Q: What does PBEsol give for tetragonal Al1 Co1 Nb1 Ru1 in P4mm (uniaxial ε_[001] = +2%, ε⊥ = 0) (remark: doubtful: differences from other cells or methods may come from unequal k-meshes, smearings or other settings; without LO-TO splitting)?
A: The ω_max(Γ) is 358 1/cm.

Q: What does PBEsol give for orthorhombic ordered GaP0.5As0.5 in Pmn21 ((001) in-plane biaxial strain of +2%) (remark: without LO-TO splitting)?
A: The ω_max(Γ) is 353 1/cm.